Computed values

RbSnCl₃ (rubidium tin chloride) (Amm2), (010)-oriented surface, 19.0 Å thick film; MS0 (remark: doubtful: it includes the strain energy of another functional's geometry); surface energy 0.0 J/m2
NbNiAl2 (P4/mmm), Si substituting for Al, 1 in 16; LDA; density of states within about 0.4 eV of the Fermi level 0.402 states/eV per atom
TaNbMoP3 (P3m1), W substituting for Ta, 1 in 4; HSE06; density of states within about 0.4 eV of the Fermi level 0.309 states/eV per atom
Na₂TcI₆ (sodium technetium iodide) (R-3), Te(I) center, 1 in every 24 substituted; r2SCAN (remark: doubtful: it includes the strain energy of another functional's geometry); substitution energy 0.7 eV
In₂NP (Pmm2), O(N) center (site 2 of 2), 1 in every 6 substituted; HSE06; calculated gap between filled and empty levels 0.000 eV
Ga8Al3 (C2/m), (100) surface, 8.5 Å film; PBEsol (remark: doubtful: the cells may differ in a second way, such as a distortion that only some of them made, so their differences needn't come from the stated change); density of states within about 0.2 eV of the Fermi level 0.349 states/eV per atom
CoAl5 (P-3m1), (10-10) surface, 9.7 Å film; EAM (force field); surface energy 1.1 J/m2
intermetallic Ti₂Ta (P6/mmm); PBEsol; volume 17 Å³/atom
CsFeMo₂O₈ (cesium iron molybdenum oxide) (P-3), Cuᵢ[0] center, 36-atom host supercell; HSE06 (remark: not the ground state); calculated widest gap near the Fermi level 2.051 eV; calculated gap between filled and empty levels 0.517 eV; net spin moment of the cell 14 μB; largest spin moment on one atom 4.174 μB
ScAuSn (P63mc), (10-10) surface, 11.8 Å film; AM05 (remark: doubtful: it includes the strain energy of another functional's geometry); surface energy 1.5 J/m2
Ba₄CaSn₃O₁₂ (barium calcium tin oxide) (Im-3m), Ca(Sn)[0] center, 40-atom host supercell; PBEsol; density of states within about 0.4 eV of the Fermi level 0.821 states/eV per atom
AuCu3 (Pmmm); PBEsol (remark: without LO-TO splitting); highest zone-center phonon 233 cm-1